First-principles data

Calculations on rhombohedral Y2CoAgSb2 (space group #160) with MACE-MPA-0 (machine-learned potential) yield an arithmetic mean of the Voigt and Reuss shear moduli of 35.62 GPa, a Hill-averaged Young's modulus of 92.60 GPa, a second-order elastic constant C11 of 123.6 GPa, a second-order elastic constant C12 of 60.80 GPa, a second-order elastic constant C13 of 50.02 GPa and a second-order elastic constant C33 of 125.4 GPa.
Calculations on monoclinic Si3Ge3N8 (space group #5) with GGA-PBEsol yield an arithmetic mean of the Voigt and Reuss shear moduli of 122.1 GPa, a Hill-averaged Young's modulus of 310.9 GPa, an ω_max(Γ) of the simulation cell of 911.7 cm⁻¹, an E_mix (ref. Si3N4 and Ge3N4, both I-43d) of 0.787 meV per atom, a Poisson's ratio (Hill) of 0.273 and an empirically predicted hardness H_V of 18.43 GPa.
With GGA-PBEsol, we obtain for orthorhombic In2GaSb3 (space group #44) an arithmetic mean of the Voigt and Reuss shear moduli of 23.66 GPa, a Hill-averaged Young's modulus of 60.70 GPa, a Poisson's ratio (Hill) of 0.283, an empirically predicted hardness H_V of 3.572 GPa, a speed of sound (longitudinal, polycrystalline) of 3.702 km/s and an aggregate shear-wave velocity V_S of 2.037 km/s.
Calculations on trigonal Ga3AlN2P2 (space group #156) with GGA-PBEsol yield an arithmetic mean of the Voigt and Reuss shear moduli of 62.46 GPa, a Hill-averaged Young's modulus of 158.7 GPa, a second-order elastic constant C11 of 195.5 GPa, a second-order elastic constant C12 of 70.46 GPa and a second-order elastic constant C13 of 66.11 GPa.
Calculations on monoclinic FePdSi2 (space group #4) with MACE-MPA-0 (machine-learned potential) yield an arithmetic mean of the Voigt and Reuss shear moduli of 80.91 GPa, a Hill-averaged Young's modulus of 212.6 GPa, a Poisson's ratio (Hill) of 0.314, a speed of sound (longitudinal, polycrystalline) of 6.339 km/s, an aggregate shear-wave velocity V_S of 3.301 km/s and a Debye temperature from elastic constants of 477.5 K.
Calculations on Sn3S2Se4 (space group R3) with PET-OMat-S+D3(BJ) (machine-learned potential) yield an arithmetic mean of the Voigt and Reuss shear moduli of 18.27 GPa, a Hill-averaged Young's modulus of 46.48 GPa, a second-order elastic constant C11 of 110.0 GPa, a second-order elastic constant C12 of 34.32 GPa, a second-order elastic constant C13 of 16.89 GPa and a second-order elastic constant C33 of 27.06 GPa.
Calculations on cubic BaPbAlTaO6 (space group #216) with MACE-MPA-0 (machine-learned potential) yield an arithmetic mean of the Voigt and Reuss shear moduli of 87.65 GPa, a Hill-averaged Young's modulus of 223.0 GPa, an ω_max(Γ) of the simulation cell of 749.2 cm⁻¹, an E_mix (ref. Ba2AlTaO6 and Pb2AlTaO6, both Fm-3m) of -6.481 meV per atom, a Poisson's ratio (Hill) of 0.272 and a speed of sound (longitudinal, polycrystalline) of 5.770 km/s.
Calculations on triclinic Mg2ZnCdCl8 (space group #2) with PBE+D3(BJ) yield an arithmetic mean of the Voigt and Reuss shear moduli of 11.35 GPa, a Hill-averaged Young's modulus of 29.02 GPa, an ω_max(Γ) of the simulation cell of 321.0 cm⁻¹ and an E_mix (ref. MgCdCl4 and MgZnCl4, both C2/m) of 4.380 meV per atom.
Calculations on MgZnO2 (space group P-4m2) with GGA-PBEsol yield an arithmetic mean of the Voigt and Reuss shear moduli of 42.25 GPa and a Hill-averaged Young's modulus of 114.6 GPa.
With GGA-PBE, we obtain for tetragonal SrAgSeF (space group #129) an arithmetic mean of the Voigt and Reuss shear moduli of 24.95 GPa, a Hill-averaged Young's modulus of 64.60 GPa, a second-order elastic constant C11 of 97.58 GPa and a second-order elastic constant C12 of 31.18 GPa.
With MACE-MPA-0+D3(BJ) (machine-learned potential), we obtain for HfZrSiGeO8 (space group I-4) an arithmetic mean of the Voigt and Reuss shear moduli of 95.64 GPa, a Hill-averaged Young's modulus of 251.6 GPa, a second-order elastic constant C11 of 400.7 GPa, a second-order elastic constant C12 of 170.5 GPa, a second-order elastic constant C13 of 149.3 GPa and a second-order elastic constant C33 of 322.1 GPa.
Calculations on monoclinic Sb4SeS3Te2 (space group #6) with PET-MAD-S 1.6+D3(BJ) (machine-learned potential) yield an arithmetic mean of the Voigt and Reuss shear moduli of 13.72 GPa, a Hill-averaged Young's modulus of 34.31 GPa, an ω_max(Γ) of the simulation cell of 273.2 cm⁻¹, an E_mix (ref. Sb2Se2Te and Sb2S2Te, both R-3m) of -3.661 meV per atom and a Poisson's ratio (Hill) of 0.251.